Simulation summary

Pb5SiC2 (R3m) was studied in r²SCAN+rVV10, where its electronic DOS in a window of about ±0.2 eV centered on the Fermi energy equals 0.233 states/eV per atom.
Mo4W5 (I4/mmm) (pressure: 2.5 GPa) was studied in r²SCAN+SOC, where its electronic DOS in a window of about ±0.2 eV centered on the Fermi energy equals 0.437 states/eV per atom.
Within SG4, Zn2IrSr (R3m) (under biaxial strain of -1.5% in the (0001) plane) is found to have an electronic DOS in a window of about ±0.2 eV centered on the Fermi energy of 0.462 states/eV per atom, an average electron speed at the Fermi level of 4.168 10⁵ m/s, a strain energy of 7.632 meV per atom and an average in-plane stress (tensile positive) of -3.553 GPa.
Ga2InAlN2As2 (Pm) (under biaxial strain of +3% in the (001) plane) was studied in DFT (PBEsol), where its electronic DOS in a window of about ±0.2 eV centered on the Fermi energy equals 0.025 states/eV per atom, its strain energy equals 18.25 meV per atom and its average in-plane stress (tensile positive) equals 5.531 GPa.
Within hybrid DFT (HSE06), Ni2Al (P-62m) is found to have an electronic DOS in a window of about ±0.2 eV centered on the Fermi energy of 0.408 states/eV per atom.
NbPS (Immm) was studied in DFT (PBEsol), where its electronic DOS in a window of about ±0.2 eV centered on the Fermi energy equals 0.613 states/eV per atom.
Within DFT (LDA), Pd2TiSc (P4/mmm) is found to have an electronic DOS in a window of about ±0.2 eV centered on the Fermi energy of 1.217 states/eV per atom and an average electron speed at the Fermi level of 3.139 10⁵ m/s.
MnCo4Fe (P6/mmm) (+2.4% [0001] uniaxial strain, lateral dimensions fixed) was studied in DFT (LDA) (remark: doubtful), where its electronic DOS in a window of about ±0.2 eV centered on the Fermi energy equals 1.171 states/eV per atom, its near-EF spin polarization equals -29.67 % and its max. atomic spin moment ms equals 2.583 μ_B.
Within r²SCAN+SOC, GaNi2Pt (P4/mmm) is found to have an electronic DOS in a window of about ±0.2 eV centered on the Fermi energy of 0.546 states/eV per atom, a max. atomic spin moment ms of 0.477 μ_B and a maximum absolute local orbital moment of 0.022 μ_B.
Within hybrid DFT (HSE06), Ag4SrBaGe2Si2 (Amm2) (ε_biax = +4.5% in the (001) plane, all other strains zero) is found to have an electronic DOS in a window of about ±0.2 eV centered on the Fermi energy of 0.314 states/eV per atom, a strain energy of 34.48 meV per atom and an average in-plane stress (tensile positive) of 5.043 GPa.
Within DFT (PBEsol), RuYLa2Ba (P4/mmm) is found to have an electronic DOS in a window of about ±0.2 eV centered on the Fermi energy of 1.276 states/eV per atom, a Hill-averaged shear modulus GH of 18.46 GPa, an E_Hill of 48.16 GPa, a C11 of 72.11 GPa, a C12 of 27.06 GPa and a C13 of 25.28 GPa.
Pd2Ni3Co (P2/m) was studied in optB88-vdW, where its electronic DOS in a window of about ±0.2 eV centered on the Fermi energy equals 1.369 states/eV per atom, its near-EF spin polarization equals -74.72 % and its max. atomic spin moment ms equals 1.823 μ_B.
Within SOGGA, Ta3B2 (P4/mbm) is found to have an electronic DOS in a window of about ±0.2 eV centered on the Fermi energy of 0.261 states/eV per atom.
Within TM, VNbN2 (Pmm2) is found to have an electronic DOS in a window of about ±0.2 eV centered on the Fermi energy of 0.115 states/eV per atom.
NbW4Mo (C2/m) (at 4 GPa) was studied in v2-sregTM, where its electronic DOS in a window of about ±0.2 eV centered on the Fermi energy equals 0.393 states/eV per atom.
YCrSi (P4/nmm) was studied in hybrid DFT (HSE06) (remark: not the ground state; doubtful), where its electronic DOS in a window of about ±0.2 eV centered on the Fermi energy equals 0.813 states/eV per atom, its C11 equals 105.1 GPa, its C12 equals 168.6 GPa, its C13 equals 66.02 GPa, its C33 equals 158.4 GPa and its C44 equals 70.09 GPa.
Ti4C2AsP (P-6m2) was studied in AM05, where its electronic DOS in a window of about ±0.2 eV centered on the Fermi energy equals 0.636 states/eV per atom.
Within rev-vdW-DF2, GaAgSi5 (P4/mmm) (lattice fixed to that of AgGaAl5) is found to have an electronic DOS in a window of about ±0.2 eV centered on the Fermi energy of 0.405 states/eV per atom.
PtZrHfN (P-6m2) was studied in hybrid DFT (HSE06), where its electronic DOS in a window of about ±0.2 eV centered on the Fermi energy equals 0.581 states/eV per atom.
kotulskite (PdTe) (P63/mmc) (+2.4% biaxial strain in the (10-10) plane) was studied in sX-LDA, where its electronic DOS in a window of about ±0.2 eV centered on the Fermi energy equals 0.408 states/eV per atom and its average electron speed at the Fermi level equals 7.033 10⁵ m/s.
InRu3Ti4 (P4/mmm) was studied in DFT (r2SCAN), where its electronic DOS in a window of about ±0.2 eV centered on the Fermi energy equals 0.433 states/eV per atom.
Within hybrid DFT (HSE06), MoNb2TaC4 (Pmm2) is found to have an electronic DOS in a window of about ±0.2 eV centered on the Fermi energy of 0.332 states/eV per atom.
Within hybrid DFT (HSE06), TiNb6In (Pm-3) is found to have an electronic DOS in a window of about ±0.2 eV centered on the Fermi energy of 0.954 states/eV per atom.
Pd5CaSi (P4/mmm) was studied in SCAN, where its electronic DOS in a window of about ±0.2 eV centered on the Fermi energy equals 0.284 states/eV per atom.
Fe3V (Pm-3m) was studied in r²SCAN+SOC (remark: doubtful), where its electronic DOS in a window of about ±0.2 eV centered on the Fermi energy equals 0.955 states/eV per atom, its max. atomic spin moment ms equals 2.374 μ_B and its maximum absolute local orbital moment equals 0.070 μ_B.
Within HISS+SOC, AgBaSi3 (I4mm) is found to have an electronic DOS in a window of about ±0.2 eV centered on the Fermi energy of 0.167 states/eV per atom.
MoOBr2I2 (C2/m) (under biaxial strain of +0.75% in the (001) plane) was studied in DFT (LDA), where its electronic DOS in a window of about ±0.2 eV centered on the Fermi energy equals 0.257 states/eV per atom, its strain energy equals 1.366 meV per atom and its average in-plane stress (tensile positive) equals 1.151 GPa.
Pd5Sr (P6/mmm) was studied in WC+SOC, where its electronic DOS in a window of about ±0.2 eV centered on the Fermi energy equals 0.906 states/eV per atom.
Within DFT (r2SCAN), Hf3S2Se2Te2 (P3m1) is found to have an electronic DOS in a window of about ±0.2 eV centered on the Fermi energy of 0.154 states/eV per atom.
Within hybrid DFT (HSE06), Pd2In3 (P-3m1) is found to have an electronic DOS in a window of about ±0.2 eV centered on the Fermi energy of 0.254 states/eV per atom.
WFe3Si2 (P4/mmm) (-0.75% uniaxial strain along [100]) was studied in DFT (LDA), where its electronic DOS in a window of about ±0.2 eV centered on the Fermi energy equals 0.550 states/eV per atom.
Within LAK, Sc2SnP (Cmcm) (on the lattice of Sc2GaP) is found to have an electronic DOS in a window of about ±0.2 eV centered on the Fermi energy of 0.341 states/eV per atom.